Calculated properties

Sc$_2$Nb$_3$Ge$_3$ [Amm2], As atom occupying a Ge lattice site ($\mathrm{As_{Ge}}$) (site 2 of 4), 1 of 12 replaced by hybrid DFT (HSE06) → energy of substitution -0.51 eV
Mo$_2$Ru$_4$CuAl [R$\bar{3}$m], neutral Mo-on-Ru antisite ($\mathrm{Mo_{Ru}}$) (8-fold site), 32 atoms per supercell by DFT (r2SCAN) → mean outward relaxation of the nearest neighbours around the defect 0.009 Å, largest host-atom relaxation distance 0.021 Å
MnCo$_3$PtNi$_3$ [Pmm2] by DFT (PBEsol) → mean density of states in a window of roughly ±0.4 eV centred on E$_F$ 1.355 states/eV per atom, spin polarisation in the vicinity of the Fermi level -24.08 %, largest on-site spin moment 2.814 μB
MgZn$_3$O$_4$, (100)-cut slab, around 11 Å in thickness by HSE12 → calculated direct gap E$_g$,dir 3.802 eV
Ga$_3$AlN$_3$As [Cm] by r2SCAN+D3(BJ)-ATM → mean density of states in a window of roughly ±0.4 eV centred on E$_F$ 0.052 states/eV per atom
Ta$_3$NbPd$_8$ [Immm] by DFT-LDA → mean density of states in a window of roughly ±0.4 eV centred on E$_F$ 0.597 states/eV per atom
Hf2Au2In [P42/mnm] by r2SCAN+rVV10 → calculated energy gap 0.00 eV
Ga$_4$Al$_3$N$_3$P$_4$ [Cm], S atom occupying a N lattice site ($\mathrm{S_{N}}$) (next to 4 Al), 1 of 9 replaced by hybrid DFT (HSE06) (remark: doubtful) → total spin magnetic moment of the cell 0.500 μB, largest on-site spin moment 0.020 μB
FeCo2Ni2 [R-3m], (0001) surface, 10.1 Å film by DFT (r2SCAN) → mean density of states in a window of roughly ±0.2 eV centred on E$_F$ 1.091 states/eV per atom, spin polarisation in the vicinity of the Fermi level -73.51 %, largest on-site spin moment 2.896 μB
SrZnBiSb [I4/mmm], (100) surface, 6.7 Å thin film by SG4 (remark: doubtful: it includes the strain energy of another functional's geometry) → γ$_{surf}$ 0.68 J m-2
CrNbCN [R3m], (11$\bar{2}$0) surface, 7.6 Å thin film by DFT (PBEsol) → γ$_{surf}$ 2.70 J m-2
ZrTiSn$_2$S$_8$ [P2/m], Cl atom occupying a S lattice site ($\mathrm{Cl_{S}}$) (next to 2 Sn and 1 Ti), 1 of 16 replaced by r2SCAN+D3(BJ) → unit-cell edge length a 6.349 Å, length of lattice vector b 3.610 Å, c-axis length 11.72 Å, mean distance between the dopant and its 3 nearest neighbours 2.677 Å, change in cell volume per atom 0.962 %
rock-salt TiN [Fm-3m] by AM05 → mean density of states in a window of roughly ±0.4 eV centred on E$_F$ 0.420 states/eV per atom
MgAlGaGeN4 [Ima2] by DFT (r2SCAN) → average distance d$_{avg}$ from Al to the 4 nearest atoms 1.906 Å
PdInPb [Ima2] by DFT (r2SCAN) → average distance d$_{avg}$ from Pb to the 15 nearest atoms 3.354 Å
TaNb2VN4 [P-6m2], (11-20) surface, 4.3 Å film by DFT (PBEsol) → mean NN distance 2.038 Å, film thickness (nucleus to nucleus) 2.785 Å, shortest nearest-neighbor distance 1.941 Å